DFT results

Crystal; Method; Remark; SD over sites of the vacancy-filling reaction energy per H atom, H2 gas as source, charge 0 before and +1 after filling, E_F = E_CBM [eV]; SD over sites of the vacancy-filling reaction energy per H atom, H2 gas as source, charge +2 before and +1 after filling, E_F = E_CBM [eV]
single H trapped at an O vacancy in amorphous Sn–Zn–O with an Sn:Zn cation ratio of 1:2; HSE06; "a learned potential made the glass; not checked against measurements"; 0.28; 0.44